Crystal  Symmetry  Case  Functional  Remark  Result
fluorinated (1̄11)-oriented slab of monoclinic HfO₂ with 18.3 × 10¹⁴ fluorine atoms per cm²  -  etch step HBr(g) → Br (on 1 Hf) + H (on 1 O), with the surface's Hf-F and Hf-F formed, and O-Hf and Hf-F parted (HBr splitting its H-Br bond, starting over Hf and O), 1.31 nm² cell  r2SCAN+rVV10  the saddle covers only a later part of the step; the surface is metastable, as it has a lower form  bromine-hydrogen distance in the transition-state geometry, for the bond that breaks 1.71 angstrom; lower limit of the imaginary vibrational frequency at the transition state 484 cm-1
tetragonal rutile SnO₂  -  substitutional zinc impurity at the tin site, net spin 2 μB at charge 0 and 1 μB at charge -1  HISS  the same atoms are lower as another defect; such values missed their lab check  energy released on relaxing charge state 0 from the equilibrium geometry of charge state -1 to its own 1.40 eV; HR factor, q = 0, starting at the q = -1 geometry 45; energy of the effective phonon mode at charge 0, 1D configuration coordinate for the 0/-1 transition 27 meV; energy released on relaxing charge state -1 from the equilibrium geometry of charge state 0 to its own 1.45 eV; HR factor, q = -1, starting at the q = 0 geometry 43; energy of the effective phonon mode at charge -1, 1D configuration coordinate for the 0/-1 transition 30 meV
normal Ge–Ge bond close to the interface between a nitrided GeO₂ film and a (001)-oriented Ge substrate  -  0.1 Å into the amorphous GeO2 from interface 2, at a site bonded to 3 Ge + 1 O  hybrid DFT (HSE06)  one site in one model; shallow levels aren't counted  stable defect charge state q from VBM to CBM of Ge 0.00 e
H transfer to the surface (SiHCl₃* → SiCl₃* + H*) on the Si-terminated (112) slab of tetragonal MoSi₂ with a preadsorbed F layer of 14.5 atoms nm⁻²  -  1.24 nm² cell  optB88-vdW//rev-vdW-DF2  the same calculation in rev-vdW-DF2 missed its lab check on clean surfaces' barriers; the surface itself rearranges; the layer has a lower arrangement that the search missed; the layer rearranges into a higher form than its reference, and a lower one may exist; may include a further rebuilding of the surface  activation energy (E_a) relative to the adsorbed reactant state 1.65 eV
pseudomorphic Si0.5Ge0.5 on Si(001)  -  Si atom (bonded to 2 Si at 2.36 to 2.48 Å and 1 Ge at 2.39 Å; 2.1 Å from the defect's centre; 6.3 Å into the Si0.5Ge0.5 from the interface) at a Si vacancy (charge 0; 7.7 Å into the Si0.5Ge0.5 from the interface) in a stack  hybrid DFT (HSE06)  one small model of the interface  net charge on Si from ground-state IAO population analysis 0.02 e
SiO2 on Si0.75Ge0.25(001) strained to Si  -  Si atom (bonded to 3 Si at 2.33 to 2.34 Å and 1 Ge at 2.39 Å; 2.9 Å from the defect's centre; 7.8 Å into the Si0.75Ge0.25 from the interface) at interstitial H (charge +1; 8.1 Å into the Si0.75Ge0.25 from the interface) in a stack  r2SCAN ΔSCF on HSE06 geometries  atoms' shifts narrowly missed their lab check; one small model of the interface; the alloy is an ordered stand-in; the frozen core made Si's shifts 12% too large in test molecules  defect-induced shift in the Si 2p binding energy of the same atom 0.33 eV
perovskite SrZrO₃ with 1 La and 1 Na both substituting for Sr per 8 formula units  -  lowest arrangement found, stress-free, space group Pm, pseudocubic axes a ≤ b ≤ c, single domain at 0 K and fixed strain  DFT (PBEsol)  the same calculation in r2SCAN+rVV10 missed its lab check; the cell is polar, so this may be a frozen ferroelectric's response  smallest eigenvalue of the static dielectric tensor 33.6; intermediate principal value of the static permittivity tensor 36.8; largest eigenvalue of the static dielectric tensor 40.4
the gas-phase protolysis RuF5 + CH3OH → Ru(CH3O)F4 + HF  -  -  transition-state theory with Eckart tunneling on PW6B95-D3(BJ)//ωB97X-D3(BJ)  the same calculation in ωB97M-V missed its lab check on rates; in ωB97M-V at 300 °C it's limited by collisions, so only an upper bound; overstated, as the saddle lies below the reactants  log₁₀[k_∞(100 °C)/(cm³ molec⁻¹ s⁻¹)] -9.4; log₁₀[k_∞(200 °C)/(cm³ molec⁻¹ s⁻¹)] -9.3; log₁₀[k_∞(300 °C)/(cm³ molec⁻¹ s⁻¹)] -9.3; log₁₀[k_∞(400 °C)/(cm³ molec⁻¹ s⁻¹)] -9.3
reaction TiCpCl3(g) + 17/3 SiH2Cl2(g) → TiSi2(s) + 5/3 CH3CCH(g) + 11/3 SiCl2(g) + 4/3 H2(g) + 7 HCl(g)  -  -  CCSD(T) with measured sublimation enthalpies and rev-vdW-DF2's formation energy of the solid  -  ΔH_rxn(298 K) 12.97 eV
5-atom Nb cluster on θ-TaN(0001) with a full layer of NH in the sites of the next N  -  lowest heaped or upright form  DFT (PBEsol)  the heaped form may be barely stable, or a saddle; an idealized termination  smallest Nb-Nb separation within the cluster 2.12 angstrom; shortest distance to a surface N atom 2.03 angstrom; Bader charge transfer from the cluster to the support (positive when the cluster loses electrons) 2.51 e; μ_spin(cluster), Hirshfeld 0.0 μ_B; cluster adhesion energy referenced to the unrelaxed gas-phase cluster in its supported shape (positive means bound) 10.42 eV
oxidation of SiF₃-H at the Si-H bond by aqueous H₂O₂ in the presence of HF  -  3 further explicit waters, etchant at 1 mol/L, its parts already together, multistep oxidation  ωB97M-V/SMD//B3LYP-D4  this method missed its lab check  ΔE_elec of the reactant complex vs. separated reactants -21.1 kJ/mol; electronic energy of the first transition structure (Si–O formation accompanied by H transfer) measured from the reactants at infinite separation -9.9 kJ/mol; electronic energy of INT (adduct) relative to infinitely separated reactants -26.5 kJ/mol; TS2 electronic energy relative to the reactant asymptote, concerted H-O formation with Si-H and O-O cleavage 35.4 kJ/mol; electronic energy of the product complex relative to the isolated reactants -543.6 kJ/mol
hydrolytic Si–Br bond cleavage by aqueous acid (H₃O⁺) in the Si(SiH₃)₃–Br cluster model of halogen-etched Si  -  4 further explicit waters, etchant at 1 mol/L, associative path  ωB97M-V/SMD//B3LYP-D4  this method missed its lab check; in ωB97M-V/SMD it lies below a neighboring minimum, so is no barrier from that side; probably too high, as the hydronium must stay beside the bond  Gibbs free energy of TS2 (Si–Br bond cleavage with H transfer) relative to the separated reactants at 25 °C 41.0 kJ/mol
tetragonal N5 Ta4  I4/m  interstitial calcium atom  DFT (r2SCAN)  -  partial charge on calcium from Bader analysis 1.28 e; atomic magnetic moment of calcium 0 μ_B; relaxation volume 10.2 Å³; nearest Ca–N separation 2.26 angstrom
reaction [Pt(OH)₄(H₂O)₂] + C₃H₄N₂ ⇌ [Pt(C₃H₄N₂)(OH)₄(H₂O)] + H₂O in aqueous solution  -  ligand, in any protonation state: imidazole  ωB97M-V/SMD//B3LYP-D4 with 12 explicit outer waters  not checked against measurements, and ωB97M-V/SMD's mean absolute error on binding constants is 2.5 log units  base-10 logarithm of the equilibrium constant at 25 °C 10.6; standard molar Gibbs energy of reaction at 25 °C -60.7 kJ/mol
interstitial H near the interface of Al2O3 on cation-terminated In0.5Ga0.5As(001)  -  0.6 Å into the amorphous Al2O3 from interface 1, the upper cation-terminated (001) face of In0.5Ga0.5As against Al2O3, bonded to 1 O at charge +1, bonded to 1 O at charge -1  DFT (r2SCAN)  one site in one model; one charge is only metastable; includes a wider rearrangement of the stack; the H stays a proton, with its electrons on the stack's own atoms; the same calculation in HSE06 missed its lab check  thermodynamic charge transition level ε(+1/-1) referenced to the In₀.₅Ga₀.₅As valence band maximum 0.94 eV
polar o-phase (Pca21) HfO₂ (010) film with 6 layers of metal ions and vacuum on both sides  -  polar axis c, 2×1 cell, bare, doped with 1 Si for Hf per 53 Å² cell, dopants in the second cation layer at the face with the higher vacuum level before doping  LDA on r2SCAN+rVV10 geometries  not checked against measurements  E_sol (α-cristobalite in, m-HfO₂ out) 0.348 eV per Si; Δ(ΔE_vac) on doping (higher minus lower vacuum-level face of the undoped film) -0.25 eV
pristine copper (111) substrate  -  F atom (bonded to 3 Cu of the surface) of the adsorbed product of the step MoF6 → MoF5* + F*, coverage 1.14 per nm²  r2SCAN ΔSCF on r2SCAN+rVV10 geometries  not checked against measurements; may be in another magnetic state; the product may have lower forms  BE(F 1s) + Φ(adsorbate-free surface) − BE(F 1s, F bonded to Mo in MoF₆ gas) -5.76 eV; F 1s BE shift, initial-state part (adsorbate-free surface WF added, reference: F bonded to Mo in gas-phase MoF₆) -2.33 eV; F 1s BE shift due to final-state effects, referenced to F bound to Mo in MoF₆ vapor (WF of the adsorbate-free surface added to the BE) -3.43 eV
In1 P1  -  indium-on-phosphorus antisite defect, charge +3, spin 1/2, about Cs symmetry, nucleus: In with 4 P at 2.54 to 2.58 Å, 6.51 Å from the atom with the most spin, mean of 2 alike  r2SCAN on HSE06 geometries  this charge is never the stable one  atomic spin population (Voronoi partitioning) 0.005 electrons
non-crystalline In-Zn oxide of metal composition In:Zn = 2:1  -  O atom (neighbours Zn at 2.03 Å (which has 4 O), Zn at 2.08 Å (4 O), In at 2.09 Å (5 O), In at 2.17 Å (5 O); 3.36 Å from the defect) at an O vacancy (charge +2; the missing O was bonded to 3 In; nearest metals In at 2.0 Å, In at 2.3 Å, Zn at 3.3 Å, In at 3.3 Å and In at 3.6 Å), 1 eV broadening, energy scale calibrated to ZnO's measured peak  r2SCAN with half a core hole  not checked against measurements; a learned potential made the glass; the structure isn't a minimum in HSE06; includes a lasting rearrangement of the glass  O K-edge σ_abs at peak 1 of 4 0.97 Mb; maximum cross-section σ_max of O K-edge absorption peak 2 of 4 0.84 Mb; O K-edge NEXAFS cross section at the 3rd of 4 maxima 0.89 Mb; maximum cross-section of the 4th of 4 peaks in the O K-edge absorption spectrum 0.47 Mb
amorphous 1:4:1 indium-gallium-zinc oxide  -  Zn atom (bonded to 4 O; 2.41 Å from the defect) at interstitial H (charge -1; as a hydroxyl; nearest metals Ga at 2.4 Å, Zn at 2.4 Å, Ga at 2.5 Å, Ga at 2.5 Å and In at 2.8 Å)  DFT (r2SCAN)  such values missed their lab check; a learned potential made the glass; metals trap two of the electrons, and in HSE06 such forms are almost never as stable as charge +1; the sign means little, as η is near 1  electric quadrupole interaction constant C_Q(⁶⁷Zn) -8.1 MHz; quadrupolar asymmetry 0.92
reaction Ru(acac)2(CO)₂* → Ru(acac)2(CO)* + CO* on Ru(0001) precovered with 12.6 Si per nm²  -  1.59 nm² cell, acac: acetylacetonate  RPBE//rev-vdW-DF2  the surface itself rearranges; an adsorbed state may be short-lived; the layer has a lower arrangement that the search missed; the search may have missed a lower arrangement of the layer; DFT didn't follow the whole path; the reactant is unbound in this method, so this means little  activation energy (E_a) relative to the adsorbed reactant state 1.54 eV
bilayer of GaSe-type GaInSe2 (Se-Ga-In-Se from the bottom) on GaSe-type GaInSe2 (Se-In-Ga-Se from the bottom) sliding from AbbA BccB to AbbA CaaC stacking  -  sites lettered from the bottom, anions in capitals  rev-vdW-DF2  not checked against measurements  a (constrained to the monolayer lattice constant a_ML) 3.904 angstrom; change in the potential step ΔV = V(vacuum above) − V(vacuum below) 43.6 mV; switchable vertical polarization in 2D (half the absolute difference in areal dipole density between the two states) 0.193 pC/m; C11 component of the monolayer's 2D stiffness tensor 59.8 N/m; C12 component of the monolayer's 2D stiffness tensor 14.9 N/m
zinc-blende SiGe  -  interstitial fluorine atom adjacent to an interstitial oxygen atom, an ordered alloy, charge 0, spin 1/2, about Cs symmetry, nucleus: Si with 1 O at 1.62 Å, 1 F at 1.69 Å and 2 Ge at 2.37 Å, 2.85 Å from the atom with the most spin  r2SCAN on HSE06 geometries  this charge is never the stable one; sensitive to the k-mesh  atomic spin population (Voronoi partitioning) 0.073 electrons
initially bare Si(100), with buckled dimers (p(2×2)), after adding 10.2 Cl per nm²  -  one impact of a neutral 15 eV Ar atom, incident along the normal, aimed at a point 0.1 Å from the highest atom, which is Cl, on a line that passes 0.10 Å from Cl 1.0 Å above the top and 1.68 Å from Si at the top, slab at 0 K  PBEsol on r2SCAN geometries  not checked against measurements; one trajectory, not a mean  E(relaxed slab) + E(departed species at rest) − E(initial slab) − E(free projectile) 3.37 eV